Computed values

C1 N2 Nb3 (space group P-3m1) was studied in MACE-MPA-0 (machine-learned potential), where its shear modulus (Hill average) equals 79.42 GPa, its Young's modulus (Hill average) equals 220.3 GPa, its elastic constant C11 equals 451.4 GPa, its elastic constant C12 equals 249.0 GPa, its elastic constant C13 equals 287.9 GPa and its elastic constant C33 equals 378.6 GPa.
Within MACE-MPA-0 (machine-learned potential), MgHfO3 (space group R3c) is found to have a shear modulus (Hill average) of 89.64 GPa, a Young's modulus (Hill average) of 227.1 GPa, an elastic constant C11 of 284.1 GPa, an elastic constant C12 of 108.8 GPa, an elastic constant C13 of 101.9 GPa and an elastic constant C33 of 266.6 GPa.